According to PET-MAD-S 1.6 (machine-learned potential), In4HgSeS2 (P2/m) has a volume of 24.4 Å³ per atom. At the PET-OMat-S (machine-learned potential) level, tetragonal Ni3Pt2Pd2Mn (P4/nmm) (2 + 2 superlattice) shows a ΔE_f of -0.14 eV/atom. At the LDA level, trigonal TiHfBr6 (P-31m) shows a mean density of states in a window of roughly ±0.4 eV centred on E_F of 0.525 states/eV per atom. According to r²SCAN, orthorhombic CuSrBaO3 (Pmmm) (1 + 1 superlattice) has a mean interatomic distance between strontium and its 7 nearest neighbouring atoms of 2.673 Å. At the PBEsol level, tetragonal Ga2NiCo (P4/mmm) (2 + 2 superlattice) shows a theoretical density of 9.153 g cm⁻³, an average nearest-neighbor distance of 2.470 Å, an a-axis lattice constant of 2.822 Å, a lattice constant c of 11.71 Å, a mean interatomic distance between cobalt and its 8 nearest neighbouring atoms of 2.463 Å and a mean interatomic distance between nickel and its 8 nearest neighbouring atoms of 2.487 Å. According to PET-OMat-S (machine-learned potential), Ti4GeB2P (P-6m2) has an elastic stiffness constant C44 of 111.3 GPa, a highest phonon frequency at q = 0 for the cell used in the calculation of 590.4 cm-1, a Voigt-Reuss-Hill Poisson ratio ν_VRH of 0.251, a longitudinal sound velocity v_l (polycrystalline) of 7.246 km/s, an aggregate shear-wave velocity V_S of 4.177 km/s and an elastic-constant Debye temperature T_D of 573.0 K. According to OFR2, tetragonal AlCuV (P4/nmm) has a mean density of states in a window of roughly ±0.4 eV centred on E_F of 0.565 states/eV per atom. At the r²SCAN level, monoclinic TiHfO (P2/c) (2 + 2 superlattice) shows a theoretical density of 9.761 g cm⁻³, an average nearest-neighbor distance of 2.197 Å, an a-axis lattice constant of 5.014 Å, a unit-cell parameter b of 6.158 Å, a lattice constant c of 5.341 Å and a lattice angle β of the conventional cell of 90.24 deg.